According to DFT-PBEsol, Eu2Zn4Si3Ge (Amm2) has an average distance from Ge to its 5 nearest neighbors of 2.514 Å.